crystal, symmetry, theory, result
HfZr2TiS8, C222, MACE-MPA-0 (machine-learned potential), formation energy per atom -1.34 eV per atom
SrTaSbO6, "P312, no. 149", mBJ, electron band mass 0.86 m_0